{"compound": "TDMAS on bare Cu(100)", "system": "coverage 0.99 per nm², intact", "method": "rev-vdW-DF2", "remark": "the same calculation in r2SCAN+rVV10 missed its lab check", "binding energy to the surface (negative if bound) [eV]": -1.00}